Simulation summary

We ran r2SCAN molecular dynamics on the recoil ejection of GaF from the surface of a-InGaZnO4 with each replaced O exchanged for 2 F, 3.4 per nm², starting from the bare surface (kick along the outward normal to the group GaF as a whole with ligands that it shared with its neighbours, which has 2 Ga-O, 2 Ga-F and 1 F-Zn bonds to the surface and whose Ga lies 1.52 Å below the highest atom, 1.16 nm² cell at 0 K) (remark: not checked against measurements; a learned potential made the glass) and found that its outward kinetic energy left to the GaF3 once it has escaped (estimated after a recoil of 14.89 eV) is 0.06 eV.